## orthorhombic Hg3S2Se in Pmn2_1
GGA-PBEsol results
volume: 26 Å³ per atom